Pb<sub>2</sub>SnMgTeS<sub>3</sub> (P-1, triclinic) / DFT-PBEsol (remark: doubtful: the gap is so narrow that the bands may be inverted) / conduction-band effective mass 0.24 m_0